{"compound": "tetragonal PbCeV2O8", "space_group": "I-4m2", "method": "HSE06", "B (HSE06) [GPa]": 114, "elastic shear modulus μ at the HSE06 level [GPa]": 36, "HSE06 Young's modulus [GPa]": 97}
{"compound": "cubic thallium magnesium trifluoride", "space_group": "Pm-3m", "method": "HSE06", "calculated minimum vertical gap between the valence and conduction bands [eV]": 5.37, "calculated band gap in the presence of spin-orbit coupling [eV]": 5.02}
{"compound": "α-quartz silicon(IV) oxide", "method": "diffusion Monte Carlo on cohesion (with LDA's fixed nodes)", "DMC cohesive energy [eV/atom]": 6.50, "observed": "cohesive energy = 6.395 eV per atom (quartz, 0 K)"}
{"compound": "orthorhombic SrRhGe2", "space_group": "Cmcm", "method": "r2SCAN", "atomic volume [A^3/atom]": 21.1}